DFT results

| Crystal | Space group | Case | Functional | Remark | Result |
|---|---|---|---|---|---|
| trigonal HfPt3S8 | P-3m1 | - | r2SCAN+rVV10 | - | calculated bandgap energy 0.60 eV |
| trigonal HfTi2S6 | P-31m | same cell size and shape as HfNb2S6 | r2SCAN+D3(BJ) | without LO-TO splitting | highest Γ-point phonon frequency 367 1/cm |
| MnAlSn | I4mm | - | sX-LDA | - | calculated direct band gap 1.690 eV |
| monoclinic SrMg2Zn2 | C2/m | - | DFT-HSE06 | - | lowest optical phonon frequency at Γ (imaginary shown as negative) 79.63 1/cm |
| hexagonal WHf3Te8 | P-6m2 | - | optB88-vdW | - | lowest optical phonon frequency at Γ (imaginary shown as negative) -32.36 1/cm |
| KSrBi | F-43m | - | DFT-PBEsol | doubtful | direction-averaged hole mass m_h (harmonic mean) 1.002 m_0 |
| rhombohedral In2Al5As7 | R3m | - | DFT-PBEsol | - | transverse wave speed c_T in a polycrystalline solid 2.839 km/s; Debye temperature (elastic) 325.1 K |
| orthorhombic ordered ZnS0.6Se0.2Te0.2 | Imm2 | - | DFT-PBEsol | - | volume 21.4 Å³/atom |
| monoclinic MgCd2ZnSO3 | Pm | [010] axis strained by +1.6%, remaining dimensions unchanged | DFT-PBEsol | - | lowest optical phonon frequency at Γ (imaginary shown as negative) 62.63 1/cm |
| tetragonal In4BiSb3 | I4mm | - | DFT-HSE06 | - | volume 29.5 Å³/atom |
| PdAu4Sn | C2/m | +0.75% biaxial strain in the (010) plane | optB86b-vdW | - | DOS within ~0.2 eV of E_F 0.354 states/eV per atom |
| Cu2SnS3 | Imm2 | - | DFT-r2SCAN | without LO-TO splitting | highest Γ-point phonon frequency 350 1/cm |
| hexagonal BaPtZn | P63/mmc | - | DFT-PBEsol | - | electron-phonon resistivity at 300 K 17.5 micro-ohm cm |
| tetragonal AgInSn2 | P4/mmm | - | SCAN+rVV10 | doubtful: it relaxed to a cell whose proportions differ from the given one's by over 8% | DOS within ~0.2 eV of E_F 0.358 states/eV per atom; mean carrier speed at the Fermi energy 10.62 10⁵ m/s |
| tetragonal CaHfN2 | P4/nmm | - | mBEEF | doubtful | effective mass of electrons 0.36 m_0 |
| orthorhombic TaV3CN | Imm2 | - | r2SCAN+SOC | - | DOS within ~0.2 eV of E_F 0.726 states/eV per atom |